Simulation summary

compound, method, remark, result
the reaction AlCl2I* → AlCl2* + I* on Al-terminated Al3Ta(110), harmonic transition-state theory on r2SCAN+rVV10//rev-vdW-DF2, the same calculation in rev-vdW-DF2 missed its lab check on barriers, "log10 of the forward rate constant in s⁻¹ (200 °C) 7.6; log10 of the forward rate constant in s⁻¹ (300 °C) 8.5; log10 of the forward rate constant in s⁻¹ (400 °C) 9.2; log10 of the backward rate constant in s⁻¹ (300 °C, per site at unit coverages) 11.2; log10 of the reaction probability per collision from the gas (300 °C) 0.0"
HCOOH* dissociation to HCOO* + H* at the (0001) surface of cobalt, harmonic transition-state theory on rev-vdW-DF2, this method missed its lab check on barriers, "log10 of the forward rate constant in s⁻¹ (200 °C) 11.1; log10 of the forward rate constant in s⁻¹ (300 °C) 11.5; log10 of the forward rate constant in s⁻¹ (400 °C) 11.8; log10 of the backward rate constant in s⁻¹ (300 °C, per site at unit coverages) 4.0; log10 of the reaction probability per collision from the gas (300 °C) -0.1"
CH2NH2* → CHNH2* + H* on Al/Co-terminated CoAl(110), harmonic transition-state theory on rev-vdW-DF2, this method missed its lab check on barriers, "log10 of the forward rate constant in s⁻¹ (200 °C) 11.9; log10 of the forward rate constant in s⁻¹ (300 °C) 12.1; log10 of the forward rate constant in s⁻¹ (400 °C) 12.3; log10 of the backward rate constant in s⁻¹ (300 °C, per site at unit coverages) 8.2"
dissociation of cyclo[C(CH2)CHCHCHCH]* into cyclo[C(CH)CHCHCHCH]* and H* on the Si-terminated PtSi(011) surface (axes b < a < c), harmonic transition-state theory on rev-vdW-DF2, this method missed its lab check on barriers, "log10 of the forward rate constant in s⁻¹ (200 °C) -6.0; log10 of the forward rate constant in s⁻¹ (300 °C) -2.5; log10 of the forward rate constant in s⁻¹ (400 °C) -0.1; log10 of the backward rate constant in s⁻¹ (300 °C, per site at unit coverages) 1.3; log10 of the reaction probability per collision from the gas (300 °C) 0.0"